We ran SCAN+rVV10 on a neutral C_i center in Hf6VSb2 [P31m] (27-atom supercell) and found that its electronic density of states near the Fermi level (within about 0.4 eV) is 0.701 states/eV per atom.
We ran r2SCAN+rVV10 on a neutral Sn_Au center (site 5 of 5) in Au5GaSn4 [P1] (30-atom supercell) and found that its electronic density of states near the Fermi level (within about 0.4 eV) is 0.375 states/eV per atom.
We ran HSE06 hybrid DFT on Sb substituting for Sn (site 1 of 3) in LaV6Sn6 [P6/mmm] (1 in 18) and found that its electronic density of states near the Fermi level (within about 0.4 eV) is 0.378 states/eV per atom.
When a neutral Va_Mg center (12-fold site) in Mg6ZnIn2 [P-62m] (27-atom supercell) is calculated with HSE06 hybrid DFT, the electronic density of states near the Fermi level (within about 0.4 eV) is 0.358 states/eV per atom.